DFT results

Q: What does LAK on r2SCAN geometries give for an O atom (bonded to 3 In and 1 Ga; 2.68 Å from the defect) at interstitial H (charge +1; as a hydroxyl; nearest metals In at 2.6 Å, Zn at 2.7 Å, In at 2.7 Å, Ga at 2.7 Å and In at 2.8 Å) in a-InGaZnO (In:Ga:Zn = 3:1:1) (remark: such values missed their lab check; a learned potential made the glass)?
A: The oxygen-17 quadrupolar coupling C_Q is -2.23 MHz.